First-principles data

α-cristobalite SiO2(101) with 4.9 single silanols per nm², reaction O-H* + SiHMe3 → O-SiMe3* + H2 (first ligand exchange), 1.63 nm² cell by HSE06-D3(BJ)//r2SCAN+rVV10 => calculated gap between the highest occupied and lowest unoccupied levels of the unreacted thin slab (surface states included) 7.75 eV, highest occupied level of the slab relative to the vacuum level before the reaction -9.19 eV, position of the initial slab's lowest empty electronic state relative to E<sub>vac</sub> -1.44 eV, calculated HOMO–LUMO gap of the thin slab at the TS (including surface states) 6.57 eV, calculated thin-slab band gap including surface states after the reaction and removal of any gaseous product 6.86 eV, vacuum-aligned highest occupied eigenvalue of the slab in the final state without any gas-phase product -8.06 eV